First-principles data

At the DFT-r2SCAN level, CaAu2Al (space group P6_3/mmc, hexagonal) (on the lattice of CaCu2Al) shows a density of states within about 0.2 eV of the Fermi level of 0.378 states/eV per atom.
At the PET-MAD-S 1.6+D3(BJ) (machine-learned potential) level, MgBePbGeAs4 (space group C2, monoclinic) shows a volume of 23.8 Å³ per atom.
According to DFT-PBEsol, Lu2NiAl4Si2 (space group I4/mmm) has a calculated band gap of 0.00 eV.
According to DFT-r2SCAN, ZrRhAl5 (space group P4/mmm, tetragonal) has a density of states within about 0.2 eV of the Fermi level of 0.294 states/eV per atom, a shear modulus (Hill average) of 80.30 GPa, a Young's modulus (Hill average) of 198.0 GPa, an elastic constant C11 of 243.6 GPa, an elastic constant C12 of 46.04 GPa and an elastic constant C13 of 70.30 GPa.
At the MS2 level, Cs2SiH6 (space group Fm-3m, cubic) (+1% uniaxial strain along [001]) shows a volume of 17.0 Å³ per atom.
According to rev-vdW-DF2, AgAuS (space group Ima2, orthorhombic) (P1 order with 50% unlike pairs) has a volume of 22.6 Å³ per atom.
At the r2SCAN+rVV10 level, Sr3MnFeO7 (space group Cmcm, orthorhombic) (remark: not the ground state; doubtful: it includes the strain energy of another functional's geometry) shows a formation energy of -2.64 eV per atom.
According to DFT-r2SCAN, CaHF (space group P4_222, tetragonal) has an onset of strong absorption (10 per μm) of 4.257 eV, a reflectance at 589 nm of 7.029 %, a refractive index at 589 nm of 1.722, an extinction coefficient at 589 nm of 0.000, a refractive index at 193 nm of 2.084 and an extinction coefficient at 193 nm of 0.650.